half-Heusler MgPtSb by r²SCAN+rVV10 => mass per unit volume 9.19 g/cc, E_compound − E_competing phases -92 meV/atom, cohesive energy (E_coh) 4.34 eV/atom, total density of states (TDOS) at E_F 0.40 per eV per atom
Y8MgCd3Se16 [P-4m2], (103) surface by r²SCAN+rVV10 => γ_surf 0.76 J/m^2
AgAu2Sc2InO6 [C2/m] by r2SCAN meta-GGA => mass per unit volume 7.85 g/cc, cohesive energy (E_coh) 5.13 eV/atom
Hf₇TeO₁₆ [#7] by r2SCAN meta-GGA => atomic volume 11.8 Å^3/atom
ScNbRu₂ [#216] by r2SCAN meta-GGA => bulk modulus B_0 180 GPa
MgNb₂O₄ [#60] by r2SCAN meta-GGA => shear modulus 110 GPa, E 272 GPa
C₃S₂ [#64] by HSE06 hybrid DFT => computed E_g (direct) 2.55 eV
Ba₄Nb₂O₉ [#150] by MS2 => atomic volume 17.1 Å^3/atom